DFT results

compound & symmetry & theory & magnetization M [μ_B/atom] \\
\hline
SrNi$_5$ & F$\bar{4}$3m & r²SCAN & 0.6 \\
LaTa$_3$O$_9$ & P4/mmm & r²SCAN & 0.0 \\
Li$_3$Ca$_4$Zn$_5$ & Pm & r²SCAN & 0.0 \\
C$_3$PN$_3$ & R3c & r2SCAN+D4 & 0.0 \\